According to MVS, In<sub>2</sub>Ga<sub>2</sub>Al<sub>3</sub>Sb<sub>7</sub> in P1 has a theoretical largest eigenvalue gap in the neighborhood of the Fermi level of 1.567 eV and a theoretical E<sub>gap</sub> (HOMO-LUMO) of 1.567 eV.